First-principles data

* Zr2Sc3 in R-3m: r²SCAN EFG tensor eigenvalue Vzz for Zr 3.12 ×10²¹ V/m², Zr quadrupolar coupling constant CQ (absolute value) 13.3 MHz, highest Zr NQR frequency 3.98 MHz
* Al4Zn3PtLa2 in P-4m2: r²SCAN EFG tensor eigenvalue Vzz for Pt -13.2 ×10²¹ V/m², platinum electric field gradient (EFG) asymmetry parameter 0.00